compound, case, theory, remark, result
amorphous SiO2 with 4.1 OH/nm², "reaction O-H* + HfCl4 → O-HfCl3* + HCl at a full inhibitor layer of acetic acid (bound by AcOH + OH* → C2H3O2* + H2O; 3.4 per nm²), 10 Pa gas pressure, 1.45 nm² cell", transition-state theory on HSE06-D3(BJ)//r2SCAN+rVV10, not checked against measurements; one patch of a glass that a learned potential made; the slab has a lower form; with estimated vibrations, Arrhenius activation energy for reaction from the adsorbed state (250 °C) 1.28 eV; log10 of the rate constant from the adsorbed state in s⁻¹ at 250 °C 0.8; log10 of the fraction of impinging molecules that react at 250 °C -3.8
"amorphous multicomponent oxide with In, Ga and Zn cations in a mole ratio of 3:1:1", "O atom (neighbours In at 2.10 Å (which has 4 O), In at 2.24 Å (6 O), In at 2.42 Å (6 O), In at 2.50 Å (6 O); 3.35 Å from the defect) at an O vacancy (charge +1; the missing O was bonded to 4 In; nearest metals In at 2.1 Å, In at 2.2 Å, In at 2.6 Å, In at 2.6 Å and In at 3.7 Å)", HSE06 on r2SCAN geometries, not checked against measurements; a learned potential made the glass; it may ionize in a larger cell; this form is never the stable one in HSE06, isotropic component of the ¹⁷O hyperfine tensor -40.5 MHz; ¹⁷O hyperfine coupling Axx (smallest-magnitude principal value) -30.6 MHz; oxygen-17 principal hyperfine parameter A of intermediate magnitude -30.7 MHz; principal ¹⁷O hyperfine coupling constant of largest magnitude -60.2 MHz